* Co3 Pt2 W3 (space group Pmm2): EAM (force field) (remark: without LO-TO splitting) highest phonon wavenumber at q = 0 (without LO–TO splitting) 336 1/cm
* Co2 Cu1 Fe1 Ge8 La4 (space group Cm): r2SCAN meta-GGA average volume per atom 19.5 Å3/atom
* F1 Mg6 N1 Si2 (space group Fm-3m): r2SCAN meta-GGA heat of formation -0.72 eV per atom
* Cu1 Ga1 Mg2 Se4 (space group Aem2): HSE06 hybrid DFT density ρ 4.236 g/cm^3, mean nearest-neighbour distance 2.449 Å, lattice parameter along the a axis 8.201 Å, unit cell dimension b 8.129 Å, cell length c 11.71 Å
* S2 Ta1 (space group Fmm2), Cmm2 starting geometry: rVV10 N(E) within ~0.4 eV of EF 0.655 states/eV per atom, ΔE (vs. Fmm2 phase) 0.52 meV atom⁻¹
* NbZr2SiC4 (space group P3m1): MACE-MPA-0 (machine-learned potential) average volume per atom 14.6 Å3/atom
* Cu1 In1 Pd4 (space group F-43m): DFT-LDA average volume per atom 15.6 Å3/atom
* ordered Al0.6In0.4N (space group Immm): HSE03 calculated Eg^dir 3.183 eV
* BaP2O4H4 (space group Ccce): rev-vdW-DF2 electron band mass 0.74 mₑ
* C6H8N2Se2 (space group P2_1/c): r2SCAN+D3(BJ) calculated band-gap energy 0.00 eV
* Ga4 Mn2 Rh1 Ru5 (space group Cm), biaxial ε∥ = +3%, (010) plane: CHGNet 0.3.0 (machine-learned potential) (remark: not the ground state) E(ε) − E(0) 10.18 meV atom⁻¹, mean biaxial stress (tension positive) 3.951 GPa
* Br6 Pd1 S2 (space group P-1): rVV10 lowest ω_opt(Γ) (< 0 if imaginary) 47.10 1/cm
* C18H12CuS12 (space group P-1), +1.5% (010) biaxial strain, out-of-plane dimension fixed: r2SCAN+rVV10 N(E) within ~0.4 eV of EF 0.140 states/eV per atom, E(ε) − E(0) 1.129 meV atom⁻¹, mean biaxial stress (tension positive) 0.858 GPa
* Co1 In2 Sc3 (space group P4/mmm): PBEsol+SOC magnetic moment 0.02 μB/atom
* PdTe (space group P63mc): DFT-LDA N(E) within ~0.2 eV of EF 0.789 states/eV per atom, Fermi-surface average of vF 5.631 10⁵ m/s, ΔE (vs. P63/mmc phase) 273.2 meV atom⁻¹
* Mn2 Ni2 Pd1 Pt1 (space group P4/mmm): rev-vdW-DF2 heat of formation -0.03 eV per atom
* RuAgF6 (space group R-3), -1.2% uniaxial strain along [0001]: HSE06 hybrid DFT calculated band-gap energy 2.42 eV
* Fe1 O6 Sr2 Zn1 (space group Fm-3m), at 9 GPa: WC magnetic moment 0.40 μB/atom
* Mn1 Pd3 Zn4 (space group P4/mmm), biaxial ε∥ = -1%, (001) plane: r2SCAN meta-GGA N(E) within ~0.2 eV of EF 0.423 states/eV per atom, spin polarization near the Fermi level -9.94 %, maximum local spin moment 3.493 μ_B
* C6H10S2 (space group P2_1/c), biaxial ε∥ = -1.5%, (001) plane: HSE06+D3 calculated band-gap energy 4.65 eV
* Cu1 Ni1 O2 (space group I4_122), biaxial ε∥ = +2%, (100) plane: HISS average volume per atom 10.2 Å3/atom
* Ag2InSbSe4 (space group I-4m2): r2SCAN meta-GGA average volume per atom 23.1 Å3/atom
* Pb1 S3 (space group P2_1/m), at 1.5 GPa: r2SCANh (remark: doubtful) calculated band-gap energy 0.49 eV
* Hf2 Pt1 Se10 Zr2 (space group P3m1), -1.5% axial strain in the [11-20] direction: HSE06 hybrid DFT calculated band-gap energy 0.61 eV
* B1 N1 Ti2 (space group Cmcm): AM05 N(E) within ~0.2 eV of EF 0.364 states/eV per atom
* Ge1 Pb1 Si1 (space group P-3m1): mTASK (remark: doubtful) N(E) within ~0.2 eV of EF 0.427 states/eV per atom
* tetragonal SrSnO3 (space group I4/mcm), biaxial ε∥ = -3%, (001) plane: GGA-PBEsol E(ε) − E(0) 22.37 meV atom⁻¹, mean biaxial stress (tension positive) -9.125 GPa
* NaAc2RuSe6 (space group Fm-3m): r2SCAN meta-GGA (remark: not the ground state) heat of formation -1.16 eV per atom
* C1 Mg2 N1 Ti4 (space group P-3m1), -3% uniaxial deformation along [0001], cell otherwise fixed: HSE06 hybrid DFT N(E) within ~0.2 eV of EF 0.401 states/eV per atom
* Li1 O2 P1 (space group P2_1/m): PBEsol+D3(BJ) (remark: doubtful: it relaxed to a cell whose proportions differ from the given one's by over 8%) calculated Eg^dir 3.272 eV
* Ir1 Re3 (space group Pm-3m), biaxial ε∥ = -1%, (001) plane: LDA+SOC N(E) within ~0.2 eV of EF 0.728 states/eV per atom, Fermi-surface average of vF 5.367 10⁵ m/s
* Hg1 Mg3 Se3 Te1 (space group P3m1): HISS calculated band-gap energy 1.59 eV